magnesium aluminate spinel, substitutional ruthenium on the magnesium site (Ru$_\text{Mg}$), best-case growth conditions for incorporation, μ_Ru = 0 eV and μ_Mg = -4.45 eV with the elemental standard states as zero by r2SCAN with HSE06 band edges (remark: an unsure finite-size correction; not checked against measurements) => formation energy with Fermi level at valence band top (charge +4) -3.75 eV, formation energy with Fermi level at valence band top (charge +3) -3.66 eV, formation energy with Fermi level at valence band top (charge -4) 30.98 eV
the reaction SiCl2* → SiCl* + Cl* on Ni/Si-terminated NiSi(111) precovered with 3.5 Cl per nm², 1.16 nm² cell by optB88-vdW//rev-vdW-DF2 (remark: the same calculation in rev-vdW-DF2 missed its lab check on clean surfaces' barriers; the saddle has no imaginary mode on a rigid slab; the surface itself rearranges; any barrier to entering the layer is left out) => energy of the transition state relative to the gas-phase reactant -1.50 eV
ordered Mg$_{0.75}$Cd$_{0.25}$Te (P$\bar{4}$3m), substitutional zirconium on the magnesium site (Zr$_\text{Mg}$), ordered alloy by r2SCAN+rVV10 with HSE06 band edges => highest stable charge 2 e, lowest stable charge 0.00 e
hydroxylated HfO$_2$ (monoclinic) (001), 7.6 bridging OH/nm^2, reaction O-H* + Ta(NtBu)(NEt2)3 → O-Ta(NtBu)(NEt2)2* + HNEt2 (first ligand exchange), cell cross-section 1.06 nm² parallel to the surface by r2SCAN+rVV10 (remark: crowded by its periodic images) => zero-point correction to the activation barrier (from the adsorbed state) -0.05 eV, zero-point correction to the transition-state energy (relative to the separated reactants) -0.06 eV
InGaZnO$_4$ (amorphous, quench rate = 3 K/ps), metal with a share of the trapped electrons at an O vacancy (charge 0) by HSE06 on r2SCAN geometries (remark: such values missed their lab check, which had only other elements; a learned potential made the glass; some sites may ionize in a larger cell; some sites include a lasting rearrangement of the glass) => size of the quadrupole coupling C_Q of ¹¹⁵In (mean over the 9 sites where it's bonded to 5 O) 229 MHz
CoH on Co/Si-terminated CoSi$_2$(110) by RPBE//rev-vdW-DF2 (remark: the same calculation in rev-vdW-DF2 missed its lab check) => formation energy (against Co(s) and H2(g)) -1.25 eV
H-terminated Si(001)-(2×1) slab with both in-plane lattice constants changed by −3.0%, neutral Al atom on Si's site, calculated in a cell of 2.22 square nanometers by r2SCAN+rVV10 (remark: its k-points omit Γ, so the gap may be too wide) => lowest unoccupied level of the slab (with Al in the third atomic layer (between the dimer rows), relative to vacuum) -4.79 eV, highest occupied level of the slab (with Al in the third atomic layer (under a dimer row), relative to vacuum) -4.98 eV, lowest unoccupied level of the slab (with Al in the third atomic layer (under a dimer row), relative to vacuum) -4.83 eV
sp²-bonded amorphous BN, reaction B-N + HBr → B-Br + H-N of one molecule with one B-N bond, attack at the B of one BN3 unit, 1.46 Å bond taken as typical, leaving N shared by 3 B at 121° and 129° to this bond by rev-vdW-DF2 on r2SCAN+rVV10 geometries (remark: the same calculation in r2SCAN+rVV10 missed its lab check on reaction energies; the glass is a bond-switching model; the molecule splits at another bond first; the attacked bond doesn't fully break) => reaction energy (from the free gas and the empty glass, negative if favourable) 0.28 eV